First-principles data

r2SCAN meta-GGA gives Y<sub>2</sub>Ti<sub>2</sub>Ge<sub>2</sub>N (space group I4/mmm, no. 139) a resistivity times mean free path along worst axis of 31.4 ×10⁻¹⁶ Ω m² and a spin polarisation of current of 40 %.
r2SCAN meta-GGA gives KLiMgS<sub>2</sub> (space group I-4m2, no. 119) an electron density of states mass of 0.32 m_e, an effective density of conduction states at 300 K of 4.6e+18 per cm³, a distance to the next conduction band of 0.79 eV, a hole mass of 1.3 m_e, a hole density of states mass of 3.3 m_e and an effective density of valence states at 300 K of 1.5e+20 per cm³.
r²SCAN+U gives Co<sub>3</sub>O<sub>5</sub>F (space group P2/m, no. 10) a volume of 8.8 Å³ per atom.
r2SCAN meta-GGA predicts that ScTi<sub>2</sub>Pd<sub>3</sub> (space group Cmmm, no. 65) has a states at the Fermi level of 0.82 per eV per atom.
r2SCAN meta-GGA predicts that Y<sub>3</sub>Mg<sub>3</sub>PtGa<sub>2</sub> (space group P-62m, no. 189) has an absorption of a small sphere in water (400 to 700 nm) of 22 μm²/μm³ and an absorption of a small sphere in water (700 to 1350 nm) of 6.5 μm²/μm³.
r2SCAN meta-GGA predicts that Li<sub>3</sub>IrO<sub>4</sub> (space group C2/m, no. 12) has a volume of 9.0 Å³ per atom.
r2SCAN meta-GGA predicts that monoclinic Ca2ScRuO6 (space group P2_1/c, #14) has a shear modulus of 90.8 GPa, a Young's modulus of 231 GPa, a Poisson ratio of 0.27, a density of 4.52 g/cm³, a hydrostatic bulk modulus of 169 GPa and a universal anisotropy index of 0.15.
r²SCAN+U predicts that Tl2Cu(SeO4)2·6H2O (space group P21/c) has a field gradient Vzz (Se) of -1.80 ×10²¹ V/m² and a field gradient's asymmetry (Se) of 0.66.
r²SCAN+rVV10 shifted to the HSE06 gap predicts that K<sub>3</sub>CdIn<sub>3</sub>Br<sub>8</sub> (space group R-3m, no. 166) has a refractive index at 589 nm (across c) of 1.96 and a refractive index at 589 nm (along c) of 2.01.
r2SCAN meta-GGA predicts that Ta<sub>4</sub>VFe<sub>3</sub> (space group Pmmm, no. 47) has a mean Bader charge (Ta) of 0.55 e, a mean Bader charge (V) of 0.29 e and a mean Bader charge (Fe) of -0.83 e.
r2SCAN meta-GGA gives La<sub>3</sub>IrAu<sub>2</sub> (space group C2/m, no. 12) a formation energy of -0.86 eV per atom.
r2SCAN meta-GGA predicts that Ir<sub>8</sub>Zn (space group I4/mmm, no. 139) has a states at Fermi level with spin-orbit coupling of 0.87 per eV per atom and a cohesive energy with spin-orbit coupling of 5.83 eV/atom.